formula & system & functional & remark & C_Q(⁷¹Ga) [MHz] \\
\hline
amorphous InGaZnO$_{4}$ & Ga atom (bonded to 5 O; 3.12 Å from the defect) at interstitial H (charge -1; as a hydroxyl; nearest metals In at 2.6 Å, Zn at 2.6 Å, Ga at 2.7 Å, In at 2.7 Å and In at 2.7 Å) & HSE06 on r²SCAN geometries & such values missed their lab check; a learned potential made the glass; metals trap two of the electrons, and in HSE06 such forms are almost never as stable as charge +1 & 11.8 \\